Simulation summary

formula & symmetry & theory & formation energy [eV per atom] \\
\hline
Na2WO2F4 & C2/m & HSE06 & -2.5 \\